DFT results

harmonic transition-state theory on RPBE//rev-vdW-DF2 gives the reaction Al(N(CH3)2)2I* → Al(N(CH3)2)2* + I* on Al/Cu-terminated θ-CuAl2(101) a log10 of the forward rate constant in s⁻¹ at 200 °C of 8.2, a log10 of the forward rate constant in s⁻¹ at 300 °C of 9.1, a log10 of the forward rate constant in s⁻¹ at 400 °C of 9.7, a log10 of the backward rate constant in site⁻¹ s⁻¹ at 300 °C and unit coverages of 9.5 and a log10 of the reactive sticking coefficient at 300 °C of -3.9.
harmonic transition-state theory on rev-vdW-DF2 gives the reaction Si2H6* → 2 SiH3* on Si-terminated TaSi2(10-12) precovered with 7.9 CH3O per nm² (1.53 nm² cell) (remark: this method missed its lab check on clean surfaces' barriers; the surface itself rearranges; the layer rearranges into a lower form than its reference; an adsorbed state may be short-lived; it may split as it lands; the layer has a lower arrangement that the search missed; counts from the reactant's rearranged layer; the top may be too high, as its layer is in a higher form than the reactant's; the search may have missed a lower arrangement of the layer; may include a further rebuilding of the surface) a log10 of the forward rate constant in s⁻¹ at 200 °C of -10.4, a log10 of the forward rate constant in s⁻¹ at 300 °C of -6.9 and a log10 of the forward rate constant in s⁻¹ at 400 °C of -4.5.
harmonic transition-state theory on rev-vdW-DF2 predicts that the dissociation of adsorbed CH3CH2I into adsorbed C2H5 and I on CH2CHCH2-precovered Ru(0001) (2.9 CH2CHCH2 per nm²) (1.02 nm² cell) (remark: this method missed its lab check on clean surfaces' barriers; the program warned about an electronic state) has a log10 of the forward rate constant in s⁻¹ at 200 °C of 11.1, a log10 of the forward rate constant in s⁻¹ at 300 °C of 11.5, a log10 of the forward rate constant in s⁻¹ at 400 °C of 11.7 and a log10 of the backward rate constant in site⁻¹ s⁻¹ at 300 °C and unit coverages of -2.1.
harmonic transition-state theory on RPBE//rev-vdW-DF2 predicts that the reaction MoCl4* → MoCl3* + Cl* on Si-terminated tetragonal MoSi2(112) precovered with 8.1 Cl per nm² (1.24 nm² cell) (remark: the surface itself rearranges; the layer has a lower arrangement that the search missed; may include a further rebuilding of the surface; no saddle, and the path may rise further; may be too fast, as any rise to the separated fragments isn't counted; the reactant is unbound in this method, so this means little) has a log10 of the forward rate constant in s⁻¹ at 200 °C of -35.0, a log10 of the forward rate constant in s⁻¹ at 300 °C of -27.2 and a log10 of the forward rate constant in s⁻¹ at 400 °C of -21.8.
harmonic transition-state theory on RPBE//rev-vdW-DF2 gives cyclo[C(CH3)CH2CH2CH2CH2]* splitting into cyclo[C(CH3)CH2CH2CH2CH]* and H* on Si-terminated HfSi(210) (lattice axes b < c < a) a log10 of the forward rate constant in s⁻¹ at 200 °C of 9.6, a log10 of the forward rate constant in s⁻¹ at 300 °C of 10.3, a log10 of the forward rate constant in s⁻¹ at 400 °C of 10.8 and a log10 of the backward rate constant in site⁻¹ s⁻¹ at 300 °C and unit coverages of 7.2.
harmonic transition-state theory on r2SCAN+rVV10//rev-vdW-DF2 predicts that the surface reaction cyclo[CCHCHCHCH]* -> cyclo[CCCHCHCH]* + H* on the (131) face of C54 TiSi2, Si/Ti-terminated, in the a < b < c setting (remark: the same calculation in rev-vdW-DF2 missed its lab check on barriers) has a log10 of the forward rate constant in s⁻¹ at 200 °C of 4.9, a log10 of the forward rate constant in s⁻¹ at 300 °C of 6.4, a log10 of the forward rate constant in s⁻¹ at 400 °C of 7.4 and a log10 of the backward rate constant in site⁻¹ s⁻¹ at 300 °C and unit coverages of 5.4.
harmonic transition-state theory on r2SCAN+rVV10//rev-vdW-DF2 predicts that the reaction CHCC* → CCC* + H* on Al/Ru-terminated RuAl(110) (remark: the same calculation in rev-vdW-DF2 missed its lab check on barriers; the slab's lower magnetic state isn't used) has a log10 of the forward rate constant in s⁻¹ at 200 °C of 5.1, a log10 of the forward rate constant in s⁻¹ at 300 °C of 6.5, a log10 of the forward rate constant in s⁻¹ at 400 °C of 7.6 and a log10 of the backward rate constant in site⁻¹ s⁻¹ at 300 °C and unit coverages of 6.1.
harmonic transition-state theory on rev-vdW-DF2 predicts that the reaction of adsorbed H2 with adsorbed F to give adsorbed HF and adsorbed H on Mo(321) pre-covered with 10.8 F atoms per nm² (1.11 nm² cell) (remark: this method missed its lab check on clean surfaces' barriers) has a log10(kf/s⁻¹) at 200 °C, per site at unit coverages of 0.8, a log10(kf/s⁻¹) at 300 °C, per site at unit coverages of 2.4, a log10(kf/s⁻¹) at 400 °C, per site at unit coverages of 3.5 and a log10 of the backward rate constant in site⁻¹ s⁻¹ at 300 °C and unit coverages of 6.8.
harmonic transition-state theory on r2SCAN+rVV10//rev-vdW-DF2 predicts that the reaction AlH2(EtCp)* → AlH2* + (EtCp)* on Al/Co-terminated CoAl(110) (remark: the same calculation in rev-vdW-DF2 missed its lab check on barriers; an adsorbate's ring lies on the surface, and has nearly left its metal; the saddle has no imaginary mode on a rigid slab; the energy of spin polarization is rev-vdW-DF2's; the slab's lower magnetic state isn't used) has a log10 of the forward rate constant in s⁻¹ at 200 °C of 5.5, a log10 of the forward rate constant in s⁻¹ at 300 °C of 6.9 and a log10 of the forward rate constant in s⁻¹ at 400 °C of 7.8.
harmonic transition-state theory on rev-vdW-DF2 gives the CH3C(CH)NC(CH2)NC(CH2)CH3* → CH3C(CH)NC(CH2)NC(CH2)CH2* + H* step on a η2-CuAl(001) slab with Al/Cu termination, Miller indices referred to axes b < c < a (remark: this method missed its lab check on barriers) a log10 of the forward rate constant in s⁻¹ at 200 °C of 3.0, a log10 of the forward rate constant in s⁻¹ at 300 °C of 4.6, a log10 of the forward rate constant in s⁻¹ at 400 °C of 5.8 and a log10 of the backward rate constant in site⁻¹ s⁻¹ at 300 °C and unit coverages of 8.8.
harmonic transition-state theory on rev-vdW-DF2 predicts that the reaction ZrCpCl3* + H* → ZrCl3* + CpH* on Si-terminated ZrSi2(021) (axes c < a < b) (remark: this method missed its lab check on barriers; the saddle is only one stage's, and another may be higher; DFT didn't follow the whole path) has a log10(kf/s⁻¹) at 200 °C, per site at unit coverages of -8.9, a log10(kf/s⁻¹) at 300 °C, per site at unit coverages of -4.9, a log10(kf/s⁻¹) at 400 °C, per site at unit coverages of -2.0 and a log10 of the backward rate constant in site⁻¹ s⁻¹ at 300 °C and unit coverages of -3.0.
harmonic transition-state theory on rev-vdW-DF2 predicts that the reaction SiH2C(CH3)(NCH3)2* → SiHC(CH3)(NCH3)2* + H* on Ni/Si-terminated NiSi(010) (axes b < a < c) (remark: this method missed its lab check on barriers) has a log10 of the forward rate constant in s⁻¹ at 200 °C of 9.1, a log10 of the forward rate constant in s⁻¹ at 300 °C of 9.9, a log10 of the forward rate constant in s⁻¹ at 400 °C of 10.5 and a log10 of the backward rate constant in site⁻¹ s⁻¹ at 300 °C and unit coverages of 9.1.
harmonic transition-state theory on RPBE//rev-vdW-DF2 predicts that CH3C(CH2)NCHCHN_ads → CH2C(CH2)NCHCHN_ads + H_ads on aluminum-terminated NiAl(100) has a log10 of the forward rate constant in s⁻¹ at 200 °C of 2.3, a log10 of the forward rate constant in s⁻¹ at 300 °C of 4.1, a log10 of the forward rate constant in s⁻¹ at 400 °C of 5.4 and a log10 of the backward rate constant in site⁻¹ s⁻¹ at 300 °C and unit coverages of 0.3.
harmonic transition-state theory on optB88-vdW//rev-vdW-DF2 gives the reaction CHC(CF3)O* + O* → CC(CF3)O* + OH* on Rh(100) (remark: the same calculation in rev-vdW-DF2 missed its lab check on barriers) a log10(kf/s⁻¹) at 200 °C, per site at unit coverages of 4.1, a log10(kf/s⁻¹) at 300 °C, per site at unit coverages of 5.6, a log10(kf/s⁻¹) at 400 °C, per site at unit coverages of 6.6 and a log10 of the backward rate constant in site⁻¹ s⁻¹ at 300 °C and unit coverages of 7.4.
harmonic transition-state theory on r2SCAN+rVV10//rev-vdW-DF2 predicts that MoI4* → MoI3* + I* on the Si-terminated Mo3Si(110) surface with 3.7 N(CH3)2/nm² preadsorbed (1.35 nm² cell) (remark: the same calculation in rev-vdW-DF2 missed its lab check on clean surfaces' barriers; the layer rearranges into a higher form than its reference, and a lower one may exist; the barrier may be too high, as the path starts above the reactants' lowest state; the search may have missed a lower arrangement of the layer; may be too fast, as any rise to the separated fragments isn't counted) has a log10 of the forward rate constant in s⁻¹ at 200 °C of -0.5, a log10 of the forward rate constant in s⁻¹ at 300 °C of 1.8 and a log10 of the forward rate constant in s⁻¹ at 400 °C of 3.4.
harmonic transition-state theory on r2SCAN+rVV10//rev-vdW-DF2 predicts that the reaction Rh(CO)* → Rh* + CO* on Si-terminated MnP-type RhSi(011) (axes b < a < c) precovered with 2.5 Cl per nm² (1.58 nm² cell) (remark: the same calculation in rev-vdW-DF2 missed its lab check on clean surfaces' barriers) has a log10 of the forward rate constant in s⁻¹ at 200 °C of -3.7, a log10 of the forward rate constant in s⁻¹ at 300 °C of -0.9, a log10 of the forward rate constant in s⁻¹ at 400 °C of 1.1 and a log10 of the backward rate constant in site⁻¹ s⁻¹ at 300 °C and unit coverages of 6.6.
harmonic transition-state theory on RPBE//rev-vdW-DF2 predicts that H loss from cyclo[CH2CH2CH2CH2CH]* to the surface, giving cyclo[CH2CH2CH2CHCH]* + H*, on Ir(100) has a log10 of the forward rate constant in s⁻¹ at 200 °C of 10.0, a log10 of the forward rate constant in s⁻¹ at 300 °C of 10.5, a log10 of the forward rate constant in s⁻¹ at 400 °C of 10.9 and a log10 of the backward rate constant in site⁻¹ s⁻¹ at 300 °C and unit coverages of 6.0.
harmonic transition-state theory on rev-vdW-DF2 predicts that the AlFI* → AlI* + F* step on Al-terminated D0₂₃-ZrAl3(110) (remark: this method missed its lab check on barriers) has a log10 of the forward rate constant in s⁻¹ at 200 °C of 7.8, a log10 of the forward rate constant in s⁻¹ at 300 °C of 8.7, a log10 of the forward rate constant in s⁻¹ at 400 °C of 9.3 and a log10 of the backward rate constant in site⁻¹ s⁻¹ at 300 °C and unit coverages of 10.6.
harmonic transition-state theory on r2SCAN+rVV10//rev-vdW-DF2 predicts that the reaction TaF5* → TaF4* + F* on Al-terminated Al3Ta(110) precovered with 2.9 C2H5 per nm² (1.4 nm² cell) (remark: the same calculation in rev-vdW-DF2 missed its lab check on clean surfaces' barriers) has a log10 of the forward rate constant in s⁻¹ at 200 °C of 11.7, a log10 of the forward rate constant in s⁻¹ at 300 °C of 11.9, a log10 of the forward rate constant in s⁻¹ at 400 °C of 12.0, a log10 of the backward rate constant in site⁻¹ s⁻¹ at 300 °C and unit coverages of 10.9 and a log10 of the reactive sticking probability at 300 °C, assuming no blocking by the layer of 0.0.
harmonic transition-state theory on optB88-vdW//rev-vdW-DF2 gives cleavage of RuCl4* into RuCl3* and Cl* on CsCl-structured RuSi(110) with Ru/Si termination and 12.3 preadsorbed H per nm² (0.97 nm² cell) (remark: the same calculation in rev-vdW-DF2 missed its lab check on clean surfaces' barriers; the surface itself rearranges; the layer rearranges into a higher form than its reference, and a lower one may exist; the saddle has no imaginary mode on a rigid slab; may be too fast, as any rise to the separated fragments isn't counted) a log10 of the forward rate constant in s⁻¹ at 200 °C of 7.4, a log10 of the forward rate constant in s⁻¹ at 300 °C of 8.3 and a log10 of the forward rate constant in s⁻¹ at 400 °C of 9.0.
harmonic transition-state theory on RPBE//rev-vdW-DF2 predicts that the dissociation of adsorbed WO(C6H6) into adsorbed W(C6H6) and O on W(110) (remark: an adsorbate's ring lies on the surface, and has nearly left its metal; the barrier may be far too high, as the path may not begin at the reactant's lowest pose) has a log10 of the forward rate constant in s⁻¹ at 200 °C of 0.4, a log10 of the forward rate constant in s⁻¹ at 300 °C of 2.6, a log10 of the forward rate constant in s⁻¹ at 400 °C of 4.2 and a log10 of the backward rate constant in site⁻¹ s⁻¹ at 300 °C and unit coverages of 3.7.
harmonic transition-state theory on optB88-vdW//rev-vdW-DF2 gives cyclo[CH(SiH2)CHCHCHCH]* ⟶ (Cp)* + SiH2* on Ti5Si3(0001) with mixed Si/Ti termination (remark: the same calculation in rev-vdW-DF2 missed its lab check on barriers; the program warned about an electronic state) a log10 of the forward rate constant in s⁻¹ at 200 °C of 8.3, a log10 of the forward rate constant in s⁻¹ at 300 °C of 9.0, a log10 of the forward rate constant in s⁻¹ at 400 °C of 9.6 and a log10 of the backward rate constant in site⁻¹ s⁻¹ at 300 °C and unit coverages of 0.9.
harmonic transition-state theory on optB88-vdW//rev-vdW-DF2 gives acac(ads) + H2O(ads) → Hacac(ads) + OH(ads) on Cu(111) (Hacac: acetylacetone (enol), acac: acetylacetonate) (remark: the same calculation in rev-vdW-DF2 missed its lab check on barriers; a lower minimum lies just before the saddle) a log10(kf/s⁻¹) at 200 °C, per site at unit coverages of 11.4, a log10(kf/s⁻¹) at 300 °C, per site at unit coverages of 11.3 and a log10(kf/s⁻¹) at 400 °C, per site at unit coverages of 11.2.
harmonic transition-state theory on rev-vdW-DF2 gives SiH2Cl2(ads) → SiHCl2(ads) + H(ads) on NbSi2(10-12) (Si termination, Si precoverage 13.7 nm⁻²) (1.53 nm² cell) (remark: this method missed its lab check on clean surfaces' barriers; the layer has a lower arrangement that the search missed; the surface itself rearranges) a log10 of the forward rate constant in s⁻¹ at 200 °C of 6.2, a log10 of the forward rate constant in s⁻¹ at 300 °C of 7.2, a log10 of the forward rate constant in s⁻¹ at 400 °C of 7.8 and a log10 of the reactive sticking coefficient at 300 °C of -4.9.
harmonic transition-state theory on r2SCAN+rVV10//rev-vdW-DF2 gives the reaction (Cp)* → cyclo[CCHCHCHCH]* + H* on Si-terminated NiSi2(111) precovered with 5.2 CH3 per nm² (1.15 nm² cell) (remark: the same calculation in rev-vdW-DF2 missed its lab check on clean surfaces' barriers) a log10 of the forward rate constant in s⁻¹ at 200 °C of 1.7, a log10 of the forward rate constant in s⁻¹ at 300 °C of 3.5, a log10 of the forward rate constant in s⁻¹ at 400 °C of 4.8 and a log10 of the backward rate constant in site⁻¹ s⁻¹ at 300 °C and unit coverages of 2.0.